First-principles data

formula; symmetry; system; method; maximum PF/τ at 300 K [×10¹⁰ W/(m K² s)]; maximum PF/τ at 600 K [×10¹⁰ W/(m K² s)]; maximum PF/τ at 900 K [×10¹⁰ W/(m K² s)]
CaPdTe; P6₃/mmc, #194; mobile electrons; HSE06 + SOC; 23; 71; 120